Simulation summary

| crystal | symmetry | theory | strain ε of the best symmetry-retaining coincidence lattice with ZnO(0001) [%] | minimal coincident interface area (MCIA) with ZnO(0001) at 2% tolerance [Å²] | in-plane strain for the best simple symmetry-conserving match to (0001)-oriented ZnO [%] | in-plane strain for the best simple epitaxial match to (0001)-oriented ZnO [%] |
|---|---|---|---|---|---|---|
| rock-salt HfN | Fm-3m | DFT (r2SCAN) | 1.1 | 9.00 | 1.1 | 1.1 |
| Ta3CoB5 | P-62c | DFT (r2SCAN) | 1.0 | 27 | 1.0 | 1.0 |